Calculated properties

When Al in place of one Si atom in the top plane of the Si-terminated NbSi2(10-12) surface is calculated with rev-vdW-DF2, the signed vertical distance of Al above the clean slab's top atoms is 0.18 Å, the Al offset from the lattice site is 0.19 Å, the nearest-neighbor Al–Si distance is 2.57 Å, the nearest-neighbor Al–Nb distance is 2.75 Å, the Bader charge on Al is 0.53 e and the greatest distance moved by a host atom is 0.08 Å.

When Sc-terminated ScSi(010) with one Si atom 0.4 Å below the surface replaced by Al (axes c < a < b) is calculated with rev-vdW-DF2 (remark: run without spin, though it may be magnetic), the signed vertical distance of Al above the clean slab's top atoms is -0.26 Å, the Al offset from the lattice site is 0.14 Å, the nearest-neighbor Al–Si distance is 2.54 Å, the nearest-neighbor Al–Sc distance is 2.78 Å, the Bader charge on Al is -0.28 e and the greatest distance moved by a host atom is 0.07 Å.